First-principles data

## ilmenite-type potassium metaantimonate, evaluated at temperature T = 600 K
r2SCAN results
lattice thermal conductivity within one 100 nm grain (a): 3.2 W/(m K)
lattice thermal conductivity within one 100 nm grain (b): 3.2 W/(m K)
lattice thermal conductivity within one 100 nm grain (c): 1.1 W/(m K)

## hexagonal antiperovskite Ba$_3$BiN, hole carriers
r²SCAN + spin-orbit coupling results
remark: The undoped crystal's own electrons and holes change the coefficient by 10 μV/K or more up to 10¹⁸ per cm³ at 900 K, and the second set's often at heavier doping and lower temperature too. Those values hang on the gap, and on giving electrons and holes the same relaxation time. r2SCAN usually makes a gap too narrow. HSE06 gives these bands a gap of 0.99 eV
Seebeck coefficient at 900 K (doping 1e+18 per cm³): 388 μV/K
Seebeck coefficient at 900 K (doping 1e+19 per cm³): 354 μV/K
Seebeck coefficient at 900 K (doping 1e+20 per cm³): 183 μV/K
Seebeck coefficient at 900 K (doping 1e+21 per cm³): 83 μV/K

## monoclinic CuZrF$_6$·4H$_2$O in P2$_1$/c
r²SCAN+rVV10 results
vibrational free energy (50 K): 161 meV/atom
vibrational free energy (100 K): 159 meV/atom
vibrational free energy (200 K): 149 meV/atom
vibrational free energy (298 K): 134 meV/atom
vibrational free energy (600 K): 58 meV/atom
vibrational free energy (1000 K): -87 meV/atom

## rhombohedral N$_2$TiZr in R$\bar{3}$m
r2SCAN results
vibrational free energy (50 K): 66 meV/atom
vibrational free energy (100 K): 65 meV/atom
vibrational free energy (200 K): 58 meV/atom
vibrational free energy (298 K): 43 meV/atom
vibrational free energy (600 K): -38 meV/atom
vibrational free energy (1000 K): -201 meV/atom

## triclinic erbium selenite in P$\bar{1}$, evaluated at temperature T = 300 K
r2SCAN results
lattice thermal conductivity (a): 2.4 W/(m K)
lattice thermal conductivity (b): 1.8 W/(m K)
lattice thermal conductivity (c): 1.8 W/(m K)

## tetragonal Br$_2$CsLi in P4/nmm, electrons as charge carriers
HSE06 + spin-orbit coupling results
highest power factor over relaxation time (300 K): 2.4 ×10¹⁰ W/(m K² s)
highest power factor over relaxation time (600 K): 6.8 ×10¹⁰ W/(m K² s)
highest power factor over relaxation time (900 K): 13 ×10¹⁰ W/(m K² s)

## Hg2Cd2ZnTe5 in I-4m2, holes
r²SCAN + spin-orbit coupling results
remark: The undoped crystal's own electrons and holes change the coefficient by 10 μV/K or more up to 10¹⁹ per cm³ at 600 K and up to 10¹⁹ at 900 K, and the second set's often at heavier doping and lower temperature too. Those values, of which some even have their sign reversed, hang on the gap, and on giving electrons and holes the same relaxation time. r2SCAN usually makes a gap too narrow. HSE06 gives these bands a gap of 0.60 eV
highest power factor over relaxation time (300 K): 4.3 ×10¹⁰ W/(m K² s)
highest power factor over relaxation time (600 K): 11 ×10¹⁰ W/(m K² s)
highest power factor over relaxation time (900 K): 21 ×10¹⁰ W/(m K² s)

## orthorhombic BaGa$_2$Se$_4$ in Cccm, evaluated at temperature T = 300 K
r²SCAN+rVV10 results
lattice thermal conductivity within one 100 nm grain (a): 2.9 W/(m K)
lattice thermal conductivity within one 100 nm grain (b): 1.4 W/(m K)
lattice thermal conductivity within one 100 nm grain (c): 1.0 W/(m K)

## kalicinite (potassium bicarbonate), electrons as charge carriers
r²SCAN + spin-orbit coupling results
Seebeck coefficient at 600 K (doping 1e+18 per cm³): -586 μV/K
Seebeck coefficient at 600 K (doping 1e+19 per cm³): -388 μV/K
Seebeck coefficient at 600 K (doping 1e+20 per cm³): -201 μV/K
Seebeck coefficient at 600 K (doping 1e+21 per cm³): -85 μV/K

## rhombohedral scandium dihydrogen phosphate in R3c
r2SCAN results
remark: signs depend on the cell's orientation
piezoelectric stress coefficient (e15): 0.14 C/m²
piezoelectric stress coefficient (e22): -0.06 C/m²
piezoelectric stress coefficient (e31): 0.01 C/m²
piezoelectric stress coefficient (e33): 0.49 C/m²

## orthorhombic AgBrHgS in Pmma
r²SCAN + spin-orbit coupling results
undoped conductivity over relaxation time (900 K): 0.00046 ×10¹⁸ per Ω m s

## trigonal HfN$_2$Zn in P3m1, evaluated at temperature T = 300 K
r2SCAN results
median free path (heat carriers): 32 nm
median speed (heat carriers): 3.1 km/s
median lifetime (heat carriers): 10 ps